First-principles data

DFT-r2SCAN predicts that Mo<sub>3</sub>WPt<sub>8</sub> (#12) has a mean distance from W to its 12 nearest neighbours of 2.773 Å and a mean distance from Mo to its 12 nearest neighbours of 2.774 Å.
DFT-PBEsol predicts that Mn2MoWPt2Ni2 (Fmmm) (remark: doubtful) has a mean distance from W to its 12 nearest neighbours of 2.635 Å.
DFT-r2SCAN predicts that Nb2WRh3Al6 (Cmmm) has a mean distance from W to its 12 nearest neighbours of 2.850 Å.
DFT-r2SCAN gives MoW3Pt8 (C2/m) a mean distance from W to its 12 nearest neighbours of 2.776 Å and a mean distance from Mo to its 12 nearest neighbours of 2.777 Å.
DFT-r2SCAN predicts that Ta<sub>3</sub>WAl<sub>12</sub> (#71) has a mean distance from W to its 12 nearest neighbours of 2.792 Å.